First-principles data

CCSD(T)//ωB97X-D3(BJ) predicts that the dipolar dissociation (DD) channel e⁻ + RuClBr2 → Br⁻ + [RuClBr]⁺ + e⁻ (gas phase) (remark: not checked against measurements) has a 0 K thermochemical limit for the reaction of 8.21 eV.
HSE06 at r2SCAN's lattice gives a germanium dopant on a silicon site complexed with an oxygen dopant on a carbon site in 4H-silicon carbide (4H structure, net charge +2, C3v-symmetric geometry) a mean separation of the defect's oxygen atom from 3 neighbouring silicon atoms of 1.938 Å.
r2SCAN predicts that Hg on Al's site in wurtzite AlN (space group P63mc) (net spin 1 μB at charge 0 and 0 μB at charge -1) (remark: from an extrapolated curve; such barriers missed their lab check, and real ones can be far lower) has a hole capture barrier E_b (classical, CCD, initial charge state q = -1) of 0.09 eV.
r2SCAN gives Ti on In's site with added H near the interface of amorphous HfO2 on amorphous In2O3 (3.0 Å into the amorphous In2O3 from interface 1) (remark: one site in one model; not checked against measurements) an energy to release H to an interstitial site 4.9 Å into amorphous In2O3, Fermi level at the VBM of amorphous In2O3 of -0.37 eV, an E_B, positive when bound, relative to interstitial H 4.9 Å deep in amorphous In2O3, E_F at the centre of the amorphous In2O3 gap of -0.15 eV and a binding energy of H relative to interstitial H at 4.9 Å into the amorphous In2O3, positive for bound, E_F at the a-In2O3 CBM of -0.15 eV.
TASK on r2SCAN geometries predicts that SiC (polytype 3C, space group F-43m, dopant N, C-site dopant occupancy 3.12%, concentration 1.5×10²¹ cm⁻³) (neutral dopants on a regular lattice, r2SCAN cell of the dopant-free crystal, SOC off) (remark: the same calculation in HSE06 missed its lab check) has an electron effective mass from the plasma frequency (undoped host, rigid bands, same n) of 0.348 m0 and an unscreened ħω_p (undoped host, rigid bands, same electron concentration) of 2.45 eV.
DD-r2SCAN predicts that a rhenium dopant on a silicon site in beta-silicon nitride (spin magnetic moments of 0 and 1 μB in charge states -3 and -4, respectively) (remark: one charge is never the lowest (negative U); an unsure charge correction; such barriers missed their lab check, and real ones can be far lower) has a classical electron-capture energy barrier from the crossing of the configuration-coordinate curves, initial charge -3 of 0.03 eV and a Marcus barrier for electron capture in charge state -3 of 0.01 eV.
r2SCAN+rVV10 predicts that the etch step HF(g) → F (on 3 Nb) + H (on 3 Nb) (HF breaking its H-F bond) on pristine Nb(110) surface (1.23 nm² supercell) has a change in zero-point energy on adsorption, before reaction of 0 eV and a ZPE correction to the reaction energy (separated reactants → product) of -0.03 eV.
ωB97M-V//ωB97X-D3(BJ) gives the reaction Pd(CO)4(g) + e⁻ → Pd(CO)3⁻(g) + CO(g) (remark: not checked against measurements) a 0 K thermochemical limit for the reaction of -0.23 eV.
rev-vdW-DF2//r2SCAN+rVV10 predicts that the reaction MoO2Cl2 → MoO2Cl* + Cl* at a full inhibitor layer of ethanol (bound by EtOH → C2H5O* + H*; 5.1 per nm²), less one molecule per cell, on bare C54-TiSi2(001) slab (surface cell area 1.57 nm²) (remark: not checked against measurements; an unconfirmed saddle; other bonds change too; the inhibitors move aside, over an unknown barrier; the slab has a lower form) has a transition-state level, with the zero of energy at the separated reactants of -0.96 eV and an activation energy from the adsorbed state of 0.62 eV.
PBEsol on rescaled r2SCAN geometries gives a free-standing 2.99 nm thick (111) film of Al (space group Fm-3m) (13 atomic layers) (remark: not checked against measurements) an energy per atom relative to the bulk crystal at 0 K of 0.064 eV/atom and an energy relative to bulk, normalised to the nominal surface area (T = 0 K) of 0.96 J/m².
r2SCAN+rVV10 gives freestanding 1T-HfSe2 monolayer with one Ni adatom (remark: depends on the cell's size; the same atoms are lower as another defect; such values missed their lab check) a (+/2+) level relative to the valence band maximum of -0.34 eV, a (+/2+) level's depth below the conduction band minimum of 1.29 eV and an absolute (+2/+1) transition level (vacuum level = 0) of -6.24 eV.
transition-state theory on HSE06-D3(BJ)//r2SCAN+rVV10 predicts that the reaction AcOH → OAc* + H* (by O-H scission; AcOH = acetic acid) on amorphous Ta2O5 with 4.7 OH per nm² (1.27 nm² cell, gas at 10 Pa) (remark: r2SCAN+rVV10 missed its lab check on sticking probabilities; one patch of a glass that a learned potential made; the product can fall back, so it assumes a further step that takes 1 s; the slab has a lower form; with estimated vibrations) has a log10 of the net rate per site in s⁻¹ at 150 °C, ignoring competing reactions of -4.8, a log10 of the net rate per site in s⁻¹ at 250 °C, ignoring competing reactions of -4.2, a log10 of the net rate per site in s⁻¹ at 350 °C, ignoring competing reactions of -5.4 and a log10 of the net rate per site in s⁻¹ at 450 °C, ignoring competing reactions of -6.7.
DD-PBE0 predicts that an O2_i molecule in a-In-Ga-Zn-O at an In:Ga:Zn atomic ratio of 2:1:3 (at a site beside a void where it rests at charge 0 as a triplet O2 molecule, with O bonded to Zn at 2.32 Å, and O bonded to Zn at 2.35 Å, Fermi level at the conduction band minimum, against O2 gas) (remark: a learned potential made the glass; not checked against measurements, and a related check on crystals missed; without dispersion; one site in one model; includes a lasting rearrangement of the glass) has a charged-state formation energy (q = 0) of 2.06 eV.
transition-state theory on ωB97M-V//PBE0-D3(BJ) gives the gas-phase reaction Ni(MeCp)2 + H2 → Ni(MeCp)H + MeCpH (remark: not checked against measurements; oxidative addition wasn't searched) a log10 k_eff (s⁻¹) per molecule at 100 Pa co-reactant pressure and 200 °C of -13.2, a log10 k_eff (s⁻¹) per molecule at 100 Pa co-reactant pressure and 300 °C of -10.2 and a log10 k_eff (s⁻¹) per molecule at 100 Pa co-reactant pressure and 400 °C of -8.1.
r2SCAN+rVV10 gives the perovskite polymorph of BaZrO3 ((111) layer biaxially strained by -2%, P-1 space group, pseudocubic axes a, b, c sorted from shortest to longest) (remark: this method missed its lab check; its symmetry isn't settled; r2SCAN+rVV10 missed a lab check of how strain shifts anatase's soft mode) a soft TO mode frequency for E ∥ a of 116 1/cm, a b-axis soft-mode frequency of 116 1/cm, a frequency of the soft mode polarized along c of 134 1/cm, a ratio of the soft-mode dielectric strength to the ionic permittivity along a of 0.25, a Δε_soft/ε_ion along b of 0.15 and a soft-mode fraction of the ionic dielectric tensor component ε_ion,cc of 0.27.
r2SCAN gives polar orthorhombic (Pca21) Hf0.5Zr0.5O2 with Ce on 6.25% of the cation sites ((111) film at -2% biaxial strain, one quasi-random Hf15Zr15Ce2O64 cell, uniform polarization reversal with oxygen crossing the cation planes, through Pbcm) (remark: not checked against measurements) a polarisation switching barrier of 144.2 meV per formula unit, a ΔE(reversed − initial), same dopant site occupancy of 6.2 meV per formula unit and a ½ΔP on switching, c-axis component of 68.0 μC cm⁻².
r2SCAN+rVV10 gives indium-doped wurtzite GaN (16.7% of cation sites) ((0001) film, ε_xx = ε_yy = -2%, single SQS cell (Ga40In8N48), single ferroelectric domain) (remark: not checked against measurements) an e33 piezoelectric coefficient of 0.66 C/m2, an e31 piezoelectric coefficient of -0.67 C/m2, an e15 piezoelectric coefficient of -0.45 C/m2 and an e31,eff of a substrate-clamped thin film of -0.85 C/m2.
PBEsol predicts that the perovskite polymorph of BaSnO3 ((110) film at +2% biaxial strain, space group Ibam) (remark: not checked against measurements; its symmetry isn't settled) has a ΔE_strain relative to the unstrained structure of 47.4 meV per formula unit and an average biaxial stress (+ tensile, − compressive) of 5.3 GPa.
rev-vdW-DF2//r2SCAN+rVV10 predicts that the reaction MoO2Cl2 → MoO2Cl2(Cl)* (in which the surface's Si-Cl bond parts, with what it took from the surface in brackets) on Cl-passivated Si(100)-2×1 with each dimer atom bonded to one Cl (surface cell area 1.18 nm²) (remark: r2SCAN+rVV10 missed its lab check on barriers) has an activation energy from the adsorbed state of 0.48 eV and a transition-state level, with the zero of energy at the separated reactants of 0.21 eV.
rev-vdW-DF2 predicts that the reaction SiOH* → OH* + Si* on Si-terminated hexagonal MoSi2(10-11) (remark: this method missed its lab check) has an activation energy from the adsorbed reactant of 0.84 eV.
RPBE on r2SCAN+rVV10 geometries gives one Na atom on a free-standing pristine MoS2 monolayer with the trigonal prismatic 1H structure (remark: the same calculation in r2SCAN+rVV10 missed its lab check) an adsorption energy at the most stable site, relative to the isolated atom (positive = bound) of 0.87 eV and an E_TS − E_free atom for penetration through the sheet of 7.28 eV.
r2SCAN+rVV10 gives Ir (single atom) / free-standing pristine 1L 1T-ZrS2 (at its adsorption site) (remark: this method missed its lab check) a normal distance to the central plane of the 2D layer of 1.94 Å.
HSE06 + Boltzmann transport with a constant mean free path gives tetragonal intermetallic YCu4Al8 (space group I4/mmm) (cell and coordinates from the r²SCAN meta-GGA) (remark: the same calculation in r2SCAN missed its lab check) a Hall carrier density at 295 K from the absolute value of the average Hall coefficient of 6.66 ×10²² cm⁻³ and a Hall mobility per nanometre of carrier mean free path (T = 295 K) of 0.525 cm²/Vs.
r2SCAN gives Mo2IrB2 (space group Pnnm) (r2SCAN structure, axes c < a < b) a Sharvin conductance per unit area through the (001) plane of 0.463 ×10¹⁵ S/m², a Sharvin conductance per unit area through the (100) plane of 0.425 ×10¹⁵ S/m², a Sharvin conductance per unit area through the (010) plane of 0.579 ×10¹⁵ S/m², a Sharvin conductance per unit area through the (110) plane of 0.516 ×10¹⁵ S/m², a Sharvin conductance per unit area through the (101) plane of 0.456 ×10¹⁵ S/m² and a Sharvin conductance per unit area through the (011) plane of 0.484 ×10¹⁵ S/m².